Computed values

ScSbSe [I4/mmm] was studied in HISS, where its volume equals 22.7 Å3/atom.
LiLuZn [P-62m] was studied in SevenNet-l3i5 (machine-learned potential), where its softest optical mode frequency at q = 0 (negative if unstable) equals 73.21 cm-1.
Within PBEsol, MgAg2GeS4 [P-42m] is found to have a computed smallest direct gap of 0.599 eV.
KGaSi [P-6m2] was studied in PBEsol, where its shear modulus (VRH average) equals 25.45 GPa, its E_VRH equals 61.58 GPa, its C11 equals 117.3 GPa, its C12 equals 30.91 GPa and its C13 equals 4.23 GPa.